DFT results

Formula & Case & Theory & Smallest distance between an chlorine atom and any copper atom [Å] & QTAIM (Bader) atomic charge of the Cl solute [e] & Change in grain boundary normal expansion with respect to the clean boundary [Å] \\
\hline
Cl at the Σ9 (221)[1-10] symmetric tilt grain boundary in fcc Cu & substituting for Cu, 1.3 solute atoms per nm² & r²SCAN & 2.43 & -0.63 & 0.11 \\